Simulation summary

[r2SCAN] F6 Hf1 K2 (Fm-3m): average volume per atom = 17.0 Å³ per atom
[RPBE] C3 Hf2 Nb2 (C2/m), (31-1) face: O adsorption energy (RPBE) = -2.112 eV